1. Nb6PtAl (No. 200), Si-for-Al substitution, 1 in 4: DFT (LDA) density of states within about 0.4 eV of the Fermi level 1.155 states/eV per atom
2. HfPdNiAl (No. 186), neutral Pd-on-Hf antisite defect, 32-atom cell: hybrid DFT (HSE06) density of states within about 0.4 eV of the Fermi level 0.435 states/eV per atom
3. YIrZn (P31m): DFT (LDA) density of states within about 0.4 eV of the Fermi level 0.469 states/eV per atom
4. HfZrV4 (F-43m), Ti substituting for Hf, 1 in 4: DFT (r2SCAN) density of states within about 0.4 eV of the Fermi level 1.925 states/eV per atom
5. La12AgAu2Zn6Al3 (C2): r2SCAN+SOC density of states within about 0.4 eV of the Fermi level 0.833 states/eV per atom
6. Ir4Pt4Cu5Ni (No. 1): hybrid DFT (HSE06) density of states within about 0.4 eV of the Fermi level 0.642 states/eV per atom
7. Pt2CuGa (I4/mmm), neutral Cu-on-Pt antisite, 32-atom cell: DFT (LDA) density of states within about 0.4 eV of the Fermi level 0.258 states/eV per atom
8. SrFe2PAs (No. 107), Sn-for-As substitution, 1 in 5: r2SCAN+SOC density of states within about 0.4 eV of the Fermi level 0.659 states/eV per atom
9. YbBi2O4I (No. 123): HSEsol density of states within about 0.4 eV of the Fermi level 0.432 states/eV per atom
10. Mg2LaPd (No. 63): sX-LDA density of states within about 0.4 eV of the Fermi level 0.526 states/eV per atom
11. Ti2V2W3 (R-3m), neutral Ti vacancy, 28-atom cell: DFT (PBEsol) density of states within about 0.4 eV of the Fermi level 1.235 states/eV per atom
12. Pd3PtP2Te6 (No. 164): DFT (PBEsol) density of states within about 0.4 eV of the Fermi level 0.385 states/eV per atom, energy of mixing from Pd2PTe3 and Pt2PTe3 in the P-3m1 structure 7.214 meV/atom